Calculated properties

Al$_3$AuLa (space group I4mm), (100) facet, 6.6 Å film; PBE; WF: 3.91 eV